{"compound": "TaV3Cu2", "space_group": "P-1", "method": "PET-OMAD-S (machine-learned potential)", "bulk modulus B_0 [GPa]": 169}
{"compound": "F6TlU", "space_group": "No. 148", "method": "SOGGA", "bulk modulus B_0 [GPa]": 16}
{"compound": "LaCu7O12", "space_group": "Im-3", "method": "MACE-MPA-0 (machine-learned potential)", "bulk modulus B_0 [GPa]": 167}
{"compound": "CaY2O4", "space_group": "Fd-3m", "system": "on the lattice of CaLa2O4", "method": "DFT (r2SCAN)", "bulk modulus B_0 [GPa]": 56}
{"compound": "Cl6MgSn", "space_group": "No. 149", "method": "DFT (r2SCAN)", "bulk modulus B_0 [GPa]": 37}
{"compound": "O2Sc6TiZr", "space_group": "No. 8", "system": "at the lattice parameters of Sc6HfZrO2", "method": "MACE-MPA-0 (machine-learned potential)", "bulk modulus B_0 [GPa]": 83}
{"compound": "Fe2MnNi5Pt2", "space_group": "No. 99", "method": "PET-OMat-S (machine-learned potential)", "bulk modulus B_0 [GPa]": 183}
{"compound": "MgY", "space_group": "No. 221", "system": "at the lattice parameters of MgLa", "method": "hybrid DFT (HSE06)", "bulk modulus B_0 [GPa]": 26, "experiment": "unstrained MgY (Pm-3m): bulk modulus = 42 GPa (Voigt average from measured stiffnesses)"}
{"compound": "Ge7Si", "space_group": "No. 215", "method": "DFT (r2SCAN)", "bulk modulus B_0 [GPa]": 76}
{"compound": "indium bismuthide (InBi)", "space_group": "No. 225", "method": "PET-OMAD-S (machine-learned potential)", "bulk modulus B_0 [GPa]": 48}
{"compound": "Mg2SeTe3Zn2", "space_group": "No. 115", "method": "DFT-PBEsol", "bulk modulus B_0 [GPa]": 45}
{"compound": "Al2CdFeRh4", "space_group": "No. 123", "method": "MACE-MPA-0 (machine-learned potential)", "bulk modulus B_0 [GPa]": 185}